DFT results

Formula  Symmetry  Case  Functional  Remark  Electron effective mass [m0]  experiment
AlYN₂  P3m1, No. 156  -  rSCAN  -  0.27  -
c-boron nitride  -  ε_[110] = -2.4%, uniaxial  DFT-PBEsol  -  0.38  -
ZnCa₂N₂  I4/mmm, No. 139  -  DFT (LDA)  -  1.25  -
GaAl2P3  I-4m2  -  DFT-PBEsol  doubtful  0.33  -
Mg3ZnO4  Pm-3m  -3% biaxial strain in the (001) plane, other dimensions held  DFT-PBE  -  0.29  -
ZnSe (zinc monoselenide)  -  pressurized to 2 GPa  mBJ  -  0.19  ZnSe (zincblende, F-43m) at ambient pressure: electron mass 0.14 m_e
ordered Cs₀.₇₅K₀.₂₅H  Pm3̄m, No. 221  -  DFT-PBEsol  -  0.51  -
zincblende boron monophosphide  -  pressurized to 2 GPa  PBE+D4  -  0.30  BP (zincblende, F-43m) at ambient pressure: electron mass 0.67 m_e (300 K)